collision theory for hard spheres 5 Å across gives the gas-phase protolysis Al(N(CH3)2)3 + HBr → Al(N(CH3)2)2Br + HN(CH3)2 (remark: not checked against measurements; no saddle was found, and the real rate may be far lower; the pair may be trapped as a complex) a log10 of the upper-bound bimolecular rate constant in cm³/(molecule·s) at 100 °C (high-pressure limit) of -9.5, a log10 of the upper-bound bimolecular rate constant in cm³/(molecule·s) at 200 °C (high-pressure limit) of -9.5, a log10 of the upper-bound bimolecular rate constant in cm³/(molecule·s) at 300 °C (high-pressure limit) of -9.4 and a log10 of the upper-bound bimolecular rate constant in cm³/(molecule·s) at 400 °C (high-pressure limit) of -9.4.

collision-limit rate theory on CCSD(T)//ωB97X-D3(BJ) predicts that the gas-phase ligand exchange HfH(CH3O)3 + BH3 → HfH2(CH3O)2 + BH2OCH3 (remark: not checked against measurements; no saddle was found, and the real rate may be far lower; the pair may be trapped as a complex) has a log10 of the upper-bound bimolecular rate constant in cm³/(molecule·s) at 100 °C (high-pressure limit) of -13.0, a log10 of the upper-bound bimolecular rate constant in cm³/(molecule·s) at 200 °C (high-pressure limit) of -11.8, a log10 of the upper-bound bimolecular rate constant in cm³/(molecule·s) at 300 °C (high-pressure limit) of -11.0 and a log10 of the upper-bound bimolecular rate constant in cm³/(molecule·s) at 400 °C (high-pressure limit) of -10.4.

collision-limit rate theory on ωB97M-V//ωB97X-D3(BJ) predicts that the gas-phase proton-transfer reaction WH₃Br₂ + H₂ → WH₄Br + HBr (remark: this method missed its lab check on rates; no saddle was found, and the real rate may be far lower; strong spin-orbit coupling is left out) has a log10 of the upper-bound bimolecular rate constant in cm³/(molecule·s) at 100 °C (high-pressure limit) of -27.8, a log10 of the upper-bound bimolecular rate constant in cm³/(molecule·s) at 200 °C (high-pressure limit) of -23.6, a log10 of the upper-bound bimolecular rate constant in cm³/(molecule·s) at 300 °C (high-pressure limit) of -20.8 and a log10 of the upper-bound bimolecular rate constant in cm³/(molecule·s) at 400 °C (high-pressure limit) of -18.8.

collision theory for hard spheres 5 Å across predicts that the gas-phase ligand exchange InF3 + In(CH3)3 → In(CH3)F2 + In(CH3)2F (remark: not checked against measurements; no saddle was found, and the real rate may be far lower; the pair may be trapped as a complex) has a log10 of the upper-bound bimolecular rate constant in cm³/(molecule·s) at 100 °C (high-pressure limit) of -9.6, a log10 of the upper-bound bimolecular rate constant in cm³/(molecule·s) at 200 °C (high-pressure limit) of -9.6, a log10 of the upper-bound bimolecular rate constant in cm³/(molecule·s) at 300 °C (high-pressure limit) of -9.5 and a log10 of the upper-bound bimolecular rate constant in cm³/(molecule·s) at 400 °C (high-pressure limit) of -9.5.

collision theory for hard spheres 5 Å across gives the gas-phase oxidative addition Ru(tmm)(CO)2 + GeH4 → RuH(GeH3)(tmm)(CO)2 (tmm: trimethylenemethane) (remark: not checked against measurements; no saddle was found, and the real rate may be far lower; may be far slower at low pressure) a log10 of the upper-bound bimolecular rate constant in cm³/(molecule·s) at 100 °C (high-pressure limit) of -9.5, a log10 of the upper-bound bimolecular rate constant in cm³/(molecule·s) at 200 °C (high-pressure limit) of -9.5, a log10 of the upper-bound bimolecular rate constant in cm³/(molecule·s) at 300 °C (high-pressure limit) of -9.4 and a log10 of the upper-bound bimolecular rate constant in cm³/(molecule·s) at 400 °C (high-pressure limit) of -9.4.

collision-limit rate theory on PBE0-D3(BJ)//ωB97X-D3(BJ) predicts that the gas-phase ligand exchange YCp3 + AlH3 → YHCp2 + AlH2Cp (remark: not checked against measurements; no saddle was found, and the real rate may be far lower) has a log10 of the upper-bound bimolecular rate constant in cm³/(molecule·s) at 100 °C (high-pressure limit) of -18.1, a log10 of the upper-bound bimolecular rate constant in cm³/(molecule·s) at 200 °C (high-pressure limit) of -15.4, a log10 of the upper-bound bimolecular rate constant in cm³/(molecule·s) at 300 °C (high-pressure limit) of -13.6 and a log10 of the upper-bound bimolecular rate constant in cm³/(molecule·s) at 400 °C (high-pressure limit) of -12.4.

collision-limit rate theory on ωB97M-V//ωB97X-D3(BJ) gives the gas-phase proton-transfer ligand exchange between NiCl₂ and (CH₃)₃CNH₂ forming Ni((CH₃)₃CNH)Cl + HCl (remark: this method missed its lab check on rates; no saddle was found, and the real rate may be far lower; the pair may be trapped as a complex) a log10 of the upper-bound bimolecular rate constant in cm³/(molecule·s) at 100 °C (high-pressure limit) of -18.2, a log10 of the upper-bound bimolecular rate constant in cm³/(molecule·s) at 200 °C (high-pressure limit) of -16.4, a log10 of the upper-bound bimolecular rate constant in cm³/(molecule·s) at 300 °C (high-pressure limit) of -15.2 and a log10 of the upper-bound bimolecular rate constant in cm³/(molecule·s) at 400 °C (high-pressure limit) of -14.3.

collision-limit rate theory on PW6B95-D3(BJ)//ωB97X-D3(BJ) predicts that the ligand redistribution YCl₃(g) + AlI₃(g) → YCl₂I(g) + AlClI₂(g) (remark: not checked against measurements; no saddle was found, and the real rate may be far lower; the pair may be trapped as a complex) has a log10 of the upper-bound bimolecular rate constant in cm³/(molecule·s) at 100 °C (high-pressure limit) of -9.8, a log10 of the upper-bound bimolecular rate constant in cm³/(molecule·s) at 200 °C (high-pressure limit) of -9.7, a log10 of the upper-bound bimolecular rate constant in cm³/(molecule·s) at 300 °C (high-pressure limit) of -9.7 and a log10 of the upper-bound bimolecular rate constant in cm³/(molecule·s) at 400 °C (high-pressure limit) of -9.6.